First-principles data

formula	symmetry	method	remark	mean electron mass [m_e]
SrPb$_{2}$Te$_{3}$	No. 164	DFT-PBEsol	-	0.16
Ge2SO3	P21	DFT (r2SCAN)	-	0.45
ordered Cs$_{0.5}$Na$_{0.5}$InO	No. 8	DFT (LDA)	-	0.41
NaScIn$_{2}$Cl$_{6}$	No. 146	optB88-vdW	doubtful	2.94
RbK2Cu3P2	R-3m	OFR2	doubtful	0.38
ordered Ca$_{0.8}$Ba$_{0.2}$Te	No. 139	r²SCAN+rVV10	-	0.37
NaAgHgSiTe$_{4}$	No. 82	DFT (r2SCAN)	-	0.12
SrYInSnO$_{6}$	No. 146	DFT (LDA)	-	0.32